First-principles data

According to r2SCAN meta-GGA, Mn9Fe11Ge12 (space group P-62m, #189) has a heat of formation of -0.1 eV per atom.
As measured, Cu3As (hexagonal) has a density of 8 g/cm³. At the GGA-PBEsol level, Cu3As (space group P63/mmc, #194) shows a ρ of 8.75 g/cm3, an energy relative to the most stable decomposition products of 33 meV atom⁻¹ and a DOS at the Fermi level of 0.27 per eV per atom.